Computed values

a-InGaZnO₄ cooled at a rate of 3 × 10¹² K/s, In atom (bonded to 6 O at 2.15 to 2.31 Å), defect-free, melt-quenched sample 1 | LAK on r2SCAN geometries (remark: such values missed their lab check, which had only other elements; a learned potential made the glass; the sign means little, as η is near 1) | ¹¹⁵In NMR quadrupolar coupling parameter C_Q -181 MHz